[r2SCAN+rVV10] clean adatom-covered Ge(111)-(2×2) surface, reaction GeCl4(g) → GeCl3* + Cl* (dissociative adsorption; GeCl3 goes to the Ge rest atom and Cl to the Ge adatom) at an adatom and the nearest rest atom (bare Ge and bare Ge), 1.66 nm² cell: Ge–Ge distance for the bond formed in the reaction, in the product = 2.44 angstrom, Cl-Ge bond length of the newly formed bond in the product = 2.18 angstrom